Calculations on the [TeO2(C2H3O2)(OH)3]²⁻ anion in water (octahedral, singlet, ligand bound by 1 carboxyl O; ligand, in any protonation state: acetate) with B3LYP-D4/C-PCM with no outer waters yield a bond length from Te to the ligand's carboxyl O of 2.334 Å, a bond length from Te to oxo of 1.864 Å, a shortest bond length from Te to hydroxide of 1.999 Å and a longest bond length from Te to hydroxide of 2.027 Å.